r2SCAN shifted to the HSE06 gap gives Cs1 F6 La1 Rb2 (C2/m) a long-wavelength refractive index of 1.43, an optical permittivity ε_opt of 2.05, an index of refraction n for 589 nm light of 1.44, a Δn (long-wavelength limit) of 0.004, a birefringence at 589 nm of 0.004 and a V-number of 82.
DFT (r2SCAN) predicts that Ge(PO4)(OH) (P21/c) has an electric field gradient Vzz at Ge of 2.28 ×10²¹ V/m², a germanium electric field gradient (EFG) asymmetry parameter of 0.63, a Ge quadrupolar coupling magnitude of 10.8 MHz, a highest Ge NQR frequency of 1.74 MHz, an electric field gradient Vzz at H of 3.60 ×10²¹ V/m² and a hydrogen electric field gradient (EFG) asymmetry parameter of 0.16.
DFT (r2SCAN) predicts that ordered CrAs0.25P0.75 (Pmm2) has a mean atomic volume of 15 Å3/atom.
DFT (r2SCAN) predicts that B3 Li1 S6 Sr1 (Cc) has a hydrostatic pressure coefficient of the energy gap of -43.9 meV/GPa, a calculated hydrostatic deformation potential of the gap (dE_g/dlnV) of 1.03 eV, a calculated dE_g^dir/d ln V of 0.75 eV and a bulk modulus of 23.5 GPa.
r2SCAN+rVV10 gives C3H6N2O (I41/a) a hydrostatic pressure coefficient of the energy gap of -52.1 meV/GPa, a calculated hydrostatic deformation potential of the gap (dE_g/dlnV) of 1.04 eV and a bulk modulus of 20.0 GPa.
r2SCAN+rVV10 gives Bi4 O11 V2 (P1) an E_f of -1.8 eV/atom.
hybrid DFT (HSE06) predicts that TiNbO4 (Cm) has a maximum absolute site-projected moment within Ti spheres of 0.60 Bohr magnetons.
r2SCAN shifted to the HSE06 gap gives H6 K2 Li1 Rh1 (P-3m1) a long-wavelength refractive index of 1.76, an optical permittivity ε_opt of 3.11, an index of refraction n for 589 nm light of 1.81, a Δn (long-wavelength limit) of 0.065, a birefringence at 589 nm of 0.077 and a V-number of 23.
DFT (r2SCAN) gives trivanadium tetrasulfide (P63/m) an unscreened plasma frequency of 0.22 eV, a r.m.s. Fermi speed of 0.72 ×10⁵ m/s, a product of resistivity and mean free path of 796 ×10⁻¹⁶ Ω m², a minimum plasma energy ħω_p of 0.20 eV, a largest principal value of ωp of 0.25 eV and a ρλ product along the best axis of 647 ×10⁻¹⁶ Ω m².
r2SCAN+U shifted to the HSE06 gap gives O5 P1 W1 (C2/c) an index of refraction for 589 nm light polarized perpendicular to the bc-plane of 2.02, a refractive index for 589 nm light polarised parallel to the b-axis of 2.06 and a refractive index nc at 589 nm of 2.27.
r2SCAN+U predicts that Cr2 Hf1 O9 Sr3 (C2) has an average spin moment per Cr atom including induced moments of 2 Bohr magnetons.
r2SCAN+rVV10 gives C13H11FO4 (P-1) an electric field gradient Vzz at F of 27.1 ×10²¹ V/m² and a fluorine electric field gradient (EFG) asymmetry parameter of 0.18.